Calculated properties

TASK on r²SCAN geometries run on Si-doped GaN (P63mc, 6.25% of N sites substituted, 2.7×10²¹ cm⁻³), non-SOC calculation, ordered array of neutral impurities, host at its undoped r2SCAN lattice constants (remark: not checked against measurements; the valence band edge is ill-defined) finished: computed mean energy of the second-lowest majority-spin impurity band in the gap (above the valence band edge) = 0.82 eV, computed bottom of the second-lowest majority-spin impurity band in the gap (above the valence band edge) = 0.49 eV, computed top of the second-lowest majority-spin impurity band in the gap (above the valence band edge) = 1.84 eV, filling of the second-lowest majority-spin impurity band in the gap = 97 %, share on Si of the second-lowest majority-spin impurity band in the gap = 23 %, 2nd-lowest majority-spin in-gap IB weight on Si's neighbors = 28 %